- trigonal ScAlP₂ in P3m1, #156: HSE theoretical E_g^dir 2.698 eV
- rhombohedral InBP₂ in R3m, #160: PET-OMAD-S (machine-learned potential) C44 45.21 GPa, polycrystalline Poisson's ratio ν (Hill average) 0.283, Vickers hardness (empirical model) 6.707 GPa, polycrystalline longitudinal elastic wave velocity v_l 5.784 km/s, shear sound speed (polycrystalline) 3.180 km/s, Debye temperature Θ_D from the average sound velocity 404.7 K
- alpha-Sn, biaxially strained by +2.25% in the (110) plane: MS2 N(E) within ~0.2 eV of E_F 0.066 states/eV per atom
- tetragonal Mo₂N in P4₂/mnm, #136: r²SCAN calculated density 9.184 g/cm3, mean nearest-neighbour (NN) spacing 2.018 Å, lattice parameter a 5.056 Å, unit-cell edge length c 2.912 Å, avg. NN distance at the Mo site (3 neighbors) 2.094 Å [experiment: Mo2N (cubic, Fm-3m): density = 9.46 g/cm³ (298 K)]